Ba2Au2HgH6 (space group C2/m) | r2SCAN | Ba-site Vzz 2.95 ×10²¹ V/m² | electric field gradient asymmetry η at the barium nucleus 0.81 | magnitude of e²qQ/h at the Ba site 16.8 MHz | position of the highest-frequency peak in the barium NQR spectrum 9.30 MHz